formula & system & theory & remark & result \\
\hline
gas-phase reaction MoCl5 + Si(OSiH3)3 → MoCl4 + SiCl(OSiH3)3 & second reactant: a molecular model of an E′ centre, which is a threefold Si with an unpaired electron; surface modeled: silica & ωB97X-D3(BJ) & - & length of the reacting Mo–Cl bond in the first reactant 2.28 angstrom; Mayer's bond order for the reacting molybdenum-chlorine bond in the first-listed reactant 1.13; net charge on the Mo atom in reactant 1 by Hirshfeld partitioning 0.65 e \\
low-cristobalite SiO$_2$(101) carrying 4.9 surface-bound Cl per nm² & reaction Cl* + BuSH → SBu* + HCl (BuSH = butanethiol), 1.63 nm² surface unit cell & ωB97M-V//r²SCAN+rVV10 with a CCSD(T) cluster correction & not checked against measurements & reaction energy to the adsorbed products, relative to the separated reactants -0.06 eV; energy of the separated products relative to the separated reactants 0.20 eV; energy cost of desorbing the volatile by-product 0.26 eV \\
a single Cu adatom at an A step (with a square microfacet), with Co in every second site of its edge, of Cu(111) & - & transition-state theory on r²SCAN+rVV10 with PBEsol's prefactor & this method missed its lab check on barriers; the added element's arrangement is assumed & single-path rate of adatom descent at the step via the hopping mechanism at 25 °C 30 s⁻¹; single-path rate of adatom descent at the step via the hopping mechanism at 100 °C 4500 s⁻¹; single-path rate of adatom descent at the step via the hopping mechanism at 250 °C 1.4e+06 s⁻¹; single-path rate of adatom descent at the step via the hopping mechanism at 400 °C 3.3e+07 s⁻¹ \\
amorphous InGaZnO4 of low density (5.24 g/cm³) & O atom (bonded to 2 In and 1 Ga at 1.89 to 2.18 Å), defect-free, quenched sample 3 & r²SCAN with semicore states & such values missed their lab check; a learned potential made the glass & ¹⁷O C_Q 4.75 MHz \\